r2SCAN predicts that the (110) surface of Y3ScIr4 (space group P4/mmm) (4.6 Å film) (remark: doubtful) has a work function of 3.53 eV.
PBEsol predicts that the (010) surface of Li2TeS3 (space group P21/c) (17.0 Å film) has a mean distance to the nearest neighbour of 2.419 Å, a distance between the film's outermost nuclei of 18.10 Å and a shortest distance between two atoms of 2.300 Å.